First-principles data

1. PbCO4 in I41md: r²SCAN (remark: doubtful: the gap is so narrow that the bands may be inverted) mean electron effective mass 0.35 electron masses
2. YSi2NbO8 in I-4: mBJ (remark: doubtful) mean electron effective mass 9.11 electron masses
3. MoS2, two-dimensional crystal, +2.4% biaxial strain in its plane: BLYP mean electron effective mass 0.43 electron masses
4. K6Cl5I in Cmmm: PBEsol mean electron effective mass 0.42 electron masses